MACE-MPA-0 (machine-learned potential) gives Ni₅PtSi₃ [Amm2, #38] (remark: doubtful: it relaxed to a cell whose proportions differ from the given one's by over 8%) an E_form of -0.53 eV/atom.
DFT-PBE predicts that WMoO₆ [P2₁/m, #11] (remark: doubtful: it includes the strain energy of another functional's geometry) has an E_form of -1.98 eV/atom.
DFT-PBEsol gives BaPt2S3 [P41212] (remark: doubtful: it includes the strain energy of another functional's geometry) an E_form of -1.06 eV/atom.
optB86b-vdW gives PbCdSSe [R3m] (remark: doubtful: it includes the strain energy of another functional's geometry) an E_form of -0.59 eV/atom.
As measured, Bi2Te3 (R-3m) has a formation enthalpy of -0.16 eV/atom (298 K). vdW-DF-C09 predicts that Bi2Te3 [R-3m] has an E_form of -0.24 eV/atom.
MACE-MPA-0+D3(BJ) (machine-learned potential) gives a sheet of Mg2ZnCl6 [C2/m] (1 layer) an E_form of -1.77 eV/atom.
PW91 predicts that CdHfO3 [C2/m] (remark: doubtful: it includes the strain energy of another functional's geometry) has an E_form of -2.54 eV/atom.
DFT-r2SCAN predicts that LuPtIn [P-62m, #189] has an E_form of -1.09 eV/atom.
PBE+D3 gives Sn₅Si₂Ge [I-42m, #121] (remark: doubtful: it includes the strain energy of another functional's geometry) an E_form of 0.13 eV/atom.
Experiment gives Al4C3 (R-3m) a formation enthalpy of -208.8 kJ/mol (298.15 K). LAK gives rhombohedral Al₄C₃ [R-3m, #166] (remark: doubtful: it includes the strain energy of another functional's geometry) an E_form of -0.21 eV/atom.
r2SCAN+rVV10 gives PdNiGeSi [P2₁/m, #11] an E_form of -0.42 eV/atom.
DFT-PBE gives a 2D form of WMoS₃Se [Cm, #8] (thickness 1 layer) (remark: doubtful: it includes the strain energy of another functional's geometry) an E_form of -0.83 eV/atom.